{"compound": "Zr2Zn3", "space_group": "P4/mbm", "system": "neutral Zr vacancy, 30-atom cell", "method": "r2SCAN+SOC", "density of states within about 0.4 eV of the Fermi energy [states/eV per atom]": 0.613}
{"compound": "CsRbAuCl", "space_group": "R3m, #160", "system": "(112̄0) slab, slab thickness = 14.4 Å", "method": "MS0", "remark": "doubtful: it includes the strain energy of another functional's geometry", "surface energy [J m-2]": 0.19}
{"compound": "PtAuCu6", "space_group": "P4/mmm", "system": "Mn substituting for Pt, 1 in 4", "method": "r2SCAN+rVV10", "density of states within about 0.4 eV of the Fermi energy [states/eV per atom]": 0.285, "spin polarisation near the Fermi level [%]": -14.94, "net magnetic moment of the simulation cell (spin only) [μB]": 4.355, "maximum local spin moment [μB]": 4.059}
{"compound": "PdSeO₃", "system": "phosphorus dopant on an oxygen site (3-fold site) in a sheet, on 1 of 18 sublattice sites", "method": "HSE03", "remark": "doubtful", "VBM depth below vacuum [eV]": 5.80}
{"compound": "MgCd₂Y₃Cu₃", "space_group": "Amm2, #38", "method": "PET-MAD-S 1.6 (machine-learned potential)", "G_VRH [GPa]": 28.36, "polycrystalline Young's modulus (Hill) [GPa]": 73.98, "highest zone-center phonon frequency of the computed cell [cm^-1]": 244.6, "formation energy referenced to the P6̄2m phases of MgYCu and CdYCu [meV atom⁻¹]": -6.893, "polycrystalline Poisson's ratio ν (Hill average)": 0.304, "polycrystalline longitudinal sound velocity [km/s]": 4.016}
{"compound": "MgGa₅", "space_group": "C2/m, #12", "system": "(110) slab, slab thickness = 3.7 Å", "method": "r²SCAN", "density of states within about 0.2 eV of the Fermi energy [states/eV per atom]": 0.431}
{"compound": "Hf2ZrCoCu2Al3", "space_group": "Amm2", "system": "(110) surface, 5.6 Å film", "method": "HSE06", "remark": "doubtful: it includes the strain energy of another functional's geometry", "surface energy [J m-2]": 2.29}
{"compound": "SrPtIn", "space_group": "Pnma", "method": "PBEsol", "V/N [Å^3/atom]": 23.7}
{"compound": "LiCNS", "space_group": "Pnma", "system": "neutral Li vacancy, 32-atom cell, from the pure elements", "method": "MACE-MPA-0 (machine-learned potential)", "remark": "doubtful: it relaxed to a cell whose proportions differ from the given one's by over 8%", "defect formation enthalpy ΔH_f [eV]": 2.66}
{"compound": "Nb2C", "space_group": "P-3m1", "system": "Au substituting for Nb, 1 in 18", "method": "SevenNet-l3i5 (machine-learned potential)", "substitution energy [eV]": 1.99}
{"compound": "Ba3PtAs4", "space_group": "Immm", "system": "neutral Ba vacancy (8-fold site), 40-atom cell, from the pure elements", "method": "vdW-DF-cx", "remark": "doubtful: it includes the strain energy of another functional's geometry", "defect formation enthalpy ΔH_f [eV]": 3.75}
{"compound": "Ti2NbMo3N6", "space_group": "R3", "method": "PBEsol", "density of states within about 0.4 eV of the Fermi energy [states/eV per atom]": 0.341}
{"compound": "LaCu₂GeSi", "space_group": "I4mm, #107", "system": "neutral copper on the silicon site, 25-atom supercell, elemental reference states", "method": "r2SCAN+SOC", "remark": "doubtful: it includes the strain energy of another functional's geometry", "defect formation enthalpy ΔH_f [eV]": 1.39}
{"compound": "TaNb5In2", "space_group": "I4/mmm", "method": "PBEsol", "density of states within about 0.4 eV of the Fermi energy [states/eV per atom]": 0.649, "G_VRH [GPa]": 65.88, "polycrystalline Young's modulus (Hill) [GPa]": 173.5, "highest zone-center phonon frequency of the computed cell [cm^-1]": 236.5, "formation energy referenced to the P4/mmm phases of Ta₃In and Nb₃In [meV atom⁻¹]": -6.496, "polycrystalline Poisson's ratio ν (Hill average)": 0.317}
{"compound": "VO₂(R)", "system": "(101) slab, slab thickness = 4.8 Å", "method": "PBEsol+SOC", "net spin moment [μ_B/atom]": 0.33}
{"compound": "Ca₆SO₂Cl₆", "space_group": "P3̄1m, #162", "method": "GAM", "average ε_∞": 3.115, "n_avg (long-wavelength limit, mean over directions)": 1.765, "extraordinary minus ordinary refractive index": -0.098}